When ZrIrSn in P-62m (r2SCAN-relaxed structure) is calculated with r²SCAN+SOC + Boltzmann transport with a constant mean free path (remark: the same calculation in r2SCAN missed its lab check; so anisotropic that a polycrystal's value can lie far from the mean; numerically unsure, as it hardly conducts in one direction), the 1/(e·abs(mean R_H)) at 295 K is 0.0750 ×10²² cm⁻³.
When LaAu2 in P6/mmm (r2SCAN structure) is calculated with PBEsol + Boltzmann transport with a constant mean free path (remark: the same calculation in r2SCAN missed its lab check; the lattice has imaginary phonons at 295 K in one or more functionals), the 1/(e·abs(mean R_H)) at 295 K is 7.27 ×10²² cm⁻³ and the ratio of Hall mobility to mean free path (in nm) at 295 K is 0.704 cm²/(V s).
We ran LAK + Boltzmann transport with a constant mean free path on CaIrSn2 in Cmcm (structure optimized with r2SCAN, axes chosen so that b > c > a) (remark: the same calculation in r2SCAN missed its lab check) and found that its 1/(e·abs(mean R_H)) at 295 K is 1.73 ×10²² cm⁻³ and its ratio of Hall mobility to mean free path (in nm) at 295 K is 1.74 cm²/(V s).
When Mg2Rh5GeB2 in P4/mbm (r2SCAN-relaxed structure) is calculated with HSE06 + Boltzmann transport with a constant mean free path (remark: the same calculation in r2SCAN missed its lab check), the 1/(e·abs(mean R_H)) at 295 K is 0.510 ×10²² cm⁻³ and the ratio of Hall mobility to mean free path (in nm) at 295 K is 4.15 cm²/(V s).
When RhBi3 in Pnma (r2SCAN-optimized geometry with lattice parameters b < a < c) is calculated with PBEsol + Boltzmann transport with a constant mean free path (remark: the same calculation in r2SCAN missed its lab check; without dispersion, so weakly bound layers or chains may lie too far apart; the mean Hall coefficient's sign depends on the scattering that is assumed; so anisotropic that a polycrystal's value can lie far from the mean), the 1/(e·abs(mean R_H)) at 295 K is 2.46 ×10²² cm⁻³ and the ratio of Hall mobility to mean free path (in nm) at 295 K is 1.14 cm²/(V s).
We ran r²SCAN + Boltzmann transport with a constant mean free path on Lu2MgGe2 in P4/mbm (r2SCAN-relaxed structure) (remark: this method missed its lab check; the bands' parts of the mean Hall coefficient nearly cancel, so unequal scattering could change even its sign) and found that its 1/(e·abs(mean R_H)) at 295 K is 1.78 ×10²² cm⁻³ and its ratio of Hall mobility to mean free path (in nm) at 295 K is 1.09 cm²/(V s).
We ran HSE06 + Boltzmann transport with a constant mean free path on NiAs-type ScTe in P63/mmc (r2SCAN structure) (remark: the same calculation in r2SCAN missed its lab check; without dispersion, so weakly bound layers or chains may lie too far apart; so anisotropic that a polycrystal's value can lie far from the mean) and found that its 1/(e·abs(mean R_H)) at 295 K is 2.60 ×10²² cm⁻³ and its ratio of Hall mobility to mean free path (in nm) at 295 K is 1.16 cm²/(V s).
When YPd2Si2 in I4/mmm (r2SCAN structure) is calculated with LAK + Boltzmann transport with a constant mean free path (remark: the same calculation in r2SCAN missed its lab check), the 1/(e·abs(mean R_H)) at 295 K is 12.2 ×10²² cm⁻³ and the ratio of Hall mobility to mean free path (in nm) at 295 K is 0.452 cm²/(V s).
When V2P in Pnma (r2SCAN structure, axes b < a < c) is calculated with PBEsol + Boltzmann transport with a constant mean free path (remark: the same calculation in r2SCAN missed its lab check), the 1/(e·abs(mean R_H)) at 295 K is 7.82 ×10²² cm⁻³ and the ratio of Hall mobility to mean free path (in nm) at 295 K is 0.675 cm²/(V s).
We ran HSE06 + Boltzmann transport with a constant mean free path on SrAs3 in C2/m (r²SCAN geometry, cell setting with c < b < a) (remark: the same calculation in r2SCAN missed its lab check; without dispersion, so weakly bound layers or chains may lie too far apart; its Fermi surface is small, so slight doping could change this greatly; this method found a gap on its coarse mesh, which may be false; the mean Hall coefficient's sign depends on the scattering that is assumed; so anisotropic that a polycrystal's value can lie far from the mean) and found that its 1/(e·abs(mean R_H)) at 295 K is 0.0154 ×10²² cm⁻³ and its ratio of Hall mobility to mean free path (in nm) at 295 K is 1.88 cm²/(V s).
When Pd5Cu5B2 in F-43m (r2SCAN structure) is calculated with PBEsol + Boltzmann transport with a constant mean free path (remark: the same calculation in r2SCAN missed its lab check; may not be converged), the 1/(e·abs(mean R_H)) at 295 K is 3.74 ×10²² cm⁻³ and the ratio of Hall mobility to mean free path (in nm) at 295 K is 0.749 cm²/(V s).
We ran r²SCAN + Boltzmann transport with a constant mean free path on NiAs-type LaI (r2SCAN-relaxed structure) (remark: this method missed its lab check; the structure isn't fully relaxed; without dispersion, so weakly bound layers or chains may lie too far apart; the bands' parts of the mean Hall coefficient nearly cancel, so unequal scattering could change even its sign; so anisotropic that a polycrystal's value can lie far from the mean) and found that its 1/(e·abs(mean R_H)) at 295 K is 0.930 ×10²² cm⁻³ and its ratio of Hall mobility to mean free path (in nm) at 295 K is 1.96 cm²/(V s).
When 3R-Nb2CS2 (r2SCAN-relaxed structure) is calculated with PBEsol + Boltzmann transport with a constant mean free path (remark: the same calculation in r2SCAN missed its lab check; without dispersion, so weakly bound layers or chains may lie too far apart; the mean Hall coefficient's sign depends on the scattering that is assumed; so anisotropic that a polycrystal's value can lie far from the mean), the 1/(e·abs(mean R_H)) at 295 K is 3.29 ×10²² cm⁻³ and the ratio of Hall mobility to mean free path (in nm) at 295 K is 0.949 cm²/(V s).
When YPtGe in Pnma (r2SCAN-optimized geometry with lattice parameters b < a < c) is calculated with PBEsol + Boltzmann transport with a constant mean free path (remark: the same calculation in r2SCAN missed its lab check; so anisotropic that a polycrystal's value can lie far from the mean), the 1/(e·abs(mean R_H)) at 295 K is 3.17 ×10²² cm⁻³ and the ratio of Hall mobility to mean free path (in nm) at 295 K is 1.14 cm²/(V s).
When LuNi2B2C in I4/mmm (r2SCAN-relaxed structure) is calculated with r²SCAN+SOC + Boltzmann transport with a constant mean free path (remark: the same calculation in r2SCAN missed its lab check), the 1/(e·abs(mean R_H)) at 295 K is 2.55 ×10²² cm⁻³ and the ratio of Hall mobility to mean free path (in nm) at 295 K is 2.46 cm²/(V s).
We ran PBEsol + Boltzmann transport with a constant mean free path on CaBe2Ge2-type SrPd2Sb2 (r2SCAN-relaxed structure) (remark: the same calculation in r2SCAN missed its lab check; so anisotropic that a polycrystal's value can lie far from the mean) and found that its 1/(e·abs(mean R_H)) at 295 K is 4.08 ×10²² cm⁻³ and its ratio of Hall mobility to mean free path (in nm) at 295 K is 0.820 cm²/(V s).
When SrPtSi in P213 (r2SCAN-relaxed structure) is calculated with PBEsol + Boltzmann transport with a constant mean free path (remark: the same calculation in r2SCAN missed its lab check), the 1/(e·abs(mean R_H)) at 295 K is 0.568 ×10²² cm⁻³ and the ratio of Hall mobility to mean free path (in nm) at 295 K is 2.72 cm²/(V s).
We ran PBEsol + Boltzmann transport with a constant mean free path on half-Heusler MgCuBi (r2SCAN-relaxed structure) (remark: the same calculation in r2SCAN missed its lab check) and found that its 1/(e·abs(mean R_H)) at 295 K is 5.84 ×10²² cm⁻³ and its ratio of Hall mobility to mean free path (in nm) at 295 K is 0.394 cm²/(V s).
We ran HSE06 + Boltzmann transport with a constant mean free path on MgGa in I41/a (r2SCAN-relaxed structure) (remark: the same calculation in r2SCAN missed its lab check) and found that its 1/(e·abs(mean R_H)) at 295 K is 3.12 ×10²² cm⁻³ and its ratio of Hall mobility to mean free path (in nm) at 295 K is 1.19 cm²/(V s).
We ran r²SCAN + Boltzmann transport with a constant mean free path on RbTe6 in C2/c (r2SCAN-optimized geometry with lattice parameters b < a < c) (remark: this method missed its lab check; without dispersion, so weakly bound layers or chains may lie too far apart; so anisotropic that a polycrystal's value can lie far from the mean; numerically unsure, as it hardly conducts in one direction) and found that its 1/(e·abs(mean R_H)) at 295 K is 0.0923 ×10²² cm⁻³.
We ran PBEsol + Boltzmann transport with a constant mean free path on LaPd2Al3 in P6/mmm (r2SCAN-relaxed structure) (remark: the same calculation in r2SCAN missed its lab check) and found that its 1/(e·abs(mean R_H)) at 295 K is 9.27 ×10²² cm⁻³ and its ratio of Hall mobility to mean free path (in nm) at 295 K is 0.571 cm²/(V s).
When luberoite (Pt5Se4) (r2SCAN-optimized geometry with lattice parameters b < a < c) is calculated with LAK + Boltzmann transport with a constant mean free path (remark: the same calculation in r2SCAN missed its lab check), the 1/(e·abs(mean R_H)) at 295 K is 2.80 ×10²² cm⁻³ and the ratio of Hall mobility to mean free path (in nm) at 295 K is 0.919 cm²/(V s).
When LiLaBi2 in P4/nmm (r2SCAN-relaxed structure) is calculated with r²SCAN+SOC + Boltzmann transport with a constant mean free path (remark: the same calculation in r2SCAN missed its lab check; without dispersion, so weakly bound layers or chains may lie too far apart; so anisotropic that a polycrystal's value can lie far from the mean), the 1/(e·abs(mean R_H)) at 295 K is 0.0794 ×10²² cm⁻³ and the ratio of Hall mobility to mean free path (in nm) at 295 K is 16.3 cm²/(V s).
We ran LAK + Boltzmann transport with a constant mean free path on Li2AgIn in F-43m (r2SCAN-relaxed structure) (remark: the same calculation in r2SCAN missed its lab check) and found that its 1/(e·abs(mean R_H)) at 295 K is 9.15 ×10²² cm⁻³ and its ratio of Hall mobility to mean free path (in nm) at 295 K is 0.704 cm²/(V s).